DFT results

At the ωB97M-V/C-PCM//B3LYP-D4 level, the aqueous cleavage of the Si-O bond of Si-OH at a corner of the cage Si4O6, whose other corners bear H (a cluster model of SiO2) by HF with H3O⁺ (3 further explicit waters, etchant at 1 mol/L, its parts already together, associative path) (remark: this method missed its lab check; in ωB97M-V/SMD it lies below a neighboring minimum, so is no barrier from that side) shows a TS2 free energy referenced to the free reactants (H-transfer step, T = 25 °C) of 48.0 kJ/mol.

At the HSE06 level, H_i point defect near the interface of a-SiO2 on a-InGaZnO4 (site in a-SiO2 at 4.1 Å from interface no. 2, bound to 1 O in the +1 state and to 1 Si in the -1 state) (remark: one site in one model; one charge is only metastable; this method missed its lab check) shows a (+1/0) charge transition level above the VBM of amorphous InGaZnO4 of 4.70 eV, a trap depth below the conduction band of amorphous InGaZnO4, +1/0 transition of -2.08 eV, a (+1/0) charge transition level above the VBM of amorphous SiO2 of 5.59 eV and a trap depth below the conduction band of amorphous SiO2, +1/0 transition of 1.89 eV.

According to r²SCAN+rVV10 on r²SCAN geometries, an extra Cd atom in hydrogenated amorphous silicon nitride (SiN:H) with 20% H (charge +1, Fermi level at mid-gap, mean over cells' lowest sites) (remark: not checked against measurements; the glass is a bond-switching model; the guest binds to a flaw of the glass in some cells) has a solution energy relative to bulk Cd of 1.90 eV and an insertion energy relative to an isolated Cd atom of 0.57 eV.

According to r²SCAN-D4//rev-vdW-DF2, solid Be(BH4)2 (chain structure, space group I41cd, 8 formula units per primitive cell) (remark: the same calculation in rev-vdW-DF2 missed its lab check on differences between like compounds; melting and decomposition are ignored) has a log10 vapour pressure (Pa) at -25 °C of 0.4, a log10 vapour pressure (Pa) at 25 °C of 2.9, a log10 vapour pressure (Pa) at 75 °C of 4.6 and a temperature giving 1 Torr saturation vapor pressure over the solid of 281 K.

At the rev-vdW-DF2 level, c-C(CCH2)CCCHCH on NiSi(111) with mixed Ni/Si termination shows a minimum bond length from adsorbed-species carbon to surface silicon of 1.88 Å, a minimum bond length from adsorbed-species carbon to surface nickel of 2.06 Å and a max. C-C bond length (adsorbate) of 1.48 Å.

According to ωB97M-V//ωB97X-D3(BJ), the gas-phase dissociation TeMe(CF3)⁺ → Te(CF3)⁺ + CH3 (remark: not checked against measurements) has a D(0 K) of 2.98 eV.

According to r²SCAN+rVV10, the reaction C3H9OSi* + H2 → C3H10OSi + H* at a full inhibitor layer of hexamethyldisilazane (bound by SiMe3(NHSiMe3) + H* → SiC3H9* + SiC3H11N; 2.7 per nm²) on amorphous Al2O3 surface with an OH density of 7.2 nm⁻² (A = 1.11 nm² per cell) (remark: this method missed its lab check on layers' densities and losses; one patch of a glass that a learned potential made; the slab has a lower form) has an activation barrier relative to the adsorbed state of 1.63 eV, a transition-state level, with the zero of energy at the separated reactants of 1.57 eV, a final-state energy with products adsorbed, relative to reactants at infinite separation of 0.97 eV, an overall energy change of reaction from isolated reactants to isolated products of 2.24 eV and a gaseous product desorption energy of 1.27 eV.

According to transition-state theory on ωB97M-V//PBE0-D3(BJ), the gas-phase reaction BBr3 + HF → BFBr2 + HBr (remark: not checked against measurements; the barrier from the reactants' complex may be much higher) has a log10 k_eff (s⁻¹) per molecule at 100 Pa co-reactant pressure and 200 °C of -2.8, a log10 k_eff (s⁻¹) per molecule at 100 Pa co-reactant pressure and 300 °C of -1.7 and a log10 k_eff (s⁻¹) per molecule at 100 Pa co-reactant pressure and 400 °C of -1.0.

At the transition-state theory on r²SCAN+rVV10 level, one H2O molecule in hydrogenated amorphous silicon carbonitride (SiCN:H) with 21% H (modelled as Si46N32C26H28) (at one cell's bottleneck, in a ring of 9 Si, 4 C and 5 N atoms, centred 1.68 Å from the nearest atom of the undisturbed glass, closest contact H to N 1.52 Å) (remark: not checked against measurements; the glass is a bond-switching model; for the intact gas, which may also react with the glass; uncertain by an order of magnitude or more; a real film may be far more permeable) shows a decadic logarithm of the gas permeability coefficient in mol·m⁻¹·s⁻¹·Pa⁻¹ for that cell at infinite dilution and 200 °C of -22.9 and a decadic logarithm of the gas permeability coefficient in mol·m⁻¹·s⁻¹·Pa⁻¹ for that cell at infinite dilution and 400 °C of -20.7.

According to B2GP-PLYP-D3(BJ)//ωB97X-D3(BJ), gaseous MoSF2 (name: difluorosulfidomolybdenum) (remark: not checked against measurements; spin-contaminated) has a vertical IE of 9.44 eV, an AIE of 8.96 eV, an EA_vert of 1.88 eV, an electron affinity (adiabatic) of 2.14 eV and a vertical detachment energy (VDE) of the anion of 2.51 eV.

At the ωB97M-V//ωB97X-D3(BJ) level, the gas-phase dissociation GaMe3(SMe2)⁻ (in loosely held pieces) → GaMe2(SMe2)⁻ (as loosely held pieces) + CH3 (remark: not checked against measurements) shows a D(0 K) of 2.63 eV.

According to B3LYP-D4/C-PCM with no outer waters, aqueous [CrF2(OH)2(H2O)2]⁻ (octahedral, quartet) has a shortest chromium–fluorine bond length of 1.908 Å, a longest Cr–F bond of 1.915 Å, a Cr–OOH distance of 1.922 Å, a shortest Cr–O(water) distance of 2.159 Å and a maximum Cr–O(water) bond length of 2.167 Å.

At the HSE06 level, Zn on the In site (Zn_{In}) in monoclinic Ga1 In1 O4 Zn1 (#10) (cation-ordered structure, In site coordinated by 6 O, average distance 2.19 Å, total magnetic moment 2 μB for q = +1 and 1 μB for q = 0) shows a charge-state transition level (+/0) referenced to the VBM of 0.14 eV and a charge-state transition level (+/0) under the CBM of 2.88 eV.

According to r²SCAN with spin–orbit coupling, monoclinic As2 Pt2 Sr1 (#14) (structure optimized with r2SCAN, axes chosen so that a > c > b) has a resistivity-mean free path product ρλ in the constant-λ approximation (from the orientationally averaged conductivity) of 25.2 ×10⁻¹⁶ Ω m².

According to r²SCAN+rVV10//rev-vdW-DF2, O-precovered Ru(0001) (9.8 O per nm²) with adsorbed RuCl2(CO)2 (in-plane cell area 1.02 nm²) (remark: the same calculation in rev-vdW-DF2 missed its lab check on clean surfaces) has a formation energy (reference states: Ru(s), CH4(g), H2O(g), HCl(g), H2(g)) of 2.29 eV and a ΔΔE_ads vs. clean surface (positive = weaker binding) of 2.48 eV.

At the HSE06 level, tetragonal Ca1 Ge1 Ni1 (#129) (after r2SCAN structural relaxation) shows a ⟨vF⟩ of 5.81 ×10⁵ m/s.

According to ωB97M-V/SMD//B3LYP-D4 with no outer waters, aqueous [Ga(C2H3N)(H2O)5]³⁺ (octahedral, singlet, ligand bound by 1 N; ligand, in any protonation state: acetonitrile) has an IAO partial charge of Ga of 1.40 e, an intrinsic atomic orbital charge on the acetonitrile ligand of 0.32 e, an average IAO charge per water ligand of 0.25 e and a most positive H atomic charge (IAO) of 0.459 e.

According to ωB97M-V/SMD//B3LYP-D4, Si–O bond cleavage in the low-k organosilicate cluster model Si(CH3)(OH)2–OSiH3 by two HF molecules in aqueous solution (3 more waters included explicitly, 1 mol dm⁻³ etchant with its components already associated, proceeds associatively) (remark: this method missed its lab check) has an electronic energy of the product complex relative to the isolated reactants of -55.9 kJ/mol.

According to r²SCAN on r²SCAN+rVV10 geometries, a P atom (bonded to 5 F, and to O of the surface) of intact adsorbed PF5 on hydroxylated α-cristobalite SiO2(101) (single silanols, 4.9 OH/nm²) (surface coverage 0.61 nm⁻²) (remark: at best metastable, as a reacted form is lower) has an initial-state Bader charge of P (no core hole) of 3.86 e, a Bader charge on P in the core-hole state, including the charge of the hole of 3.67 e and a Bader electron gain ΔN of the adsorbate in response to core ionization (overestimates the transferred charge) of 0.26.

According to ωB97M-V//ωB97X-D3(BJ), the gas-phase dissociative ionization e⁻ + Ga(CH2SiMe3)Cl2 → GaCl2 + CH2SiMe3⁺ (rearranged) + 2 e⁻ (remark: not checked against measurements) has a thermochemical threshold at 0 K of 9.64 eV.

According to ωB97M-V//ωB97X-D3(BJ), gaseous GeH2F2 (name: difluorogermane) has a cation energy change on optimisation from the neutral molecule's geometry of -0.55 eV.

According to r²SCAN, the Σ3 (774)/(558)[1-10] asymmetric tilt grain boundary in bcc Ta (remark: this method missed its lab check; may depend on the cell's size) has a grain boundary energy of 1.320 J/m^2 and a ΔV/A of 0.15 Å.

At the r²SCAN level, tetragonal (P42/nmc) HfO2 with Ta on 6.25% of the cation sites and N on 3.12% of the anion sites (stress-free, one quasi-random Hf30Ta2O62N2 cell) (remark: the same calculation in r2SCAN+rVV10 missed its lab check; the tetragonal cell is distorted, and is tetragonal only on average) shows an energy relative to the polar o-phase (Pca2_1) of 63.3 meV per formula unit.

According to r²SCAN-D4//ωB97X-D3(BJ), dissociative ionization of gas-phase CF3CF=CHF by electron impact to give F⁺ + CF3CCHF + 2e⁻ (parent molecule: (Z)-1,2,3,3,3-pentafluoropropene) has a thermochemical threshold at 0 K of 22.60 eV.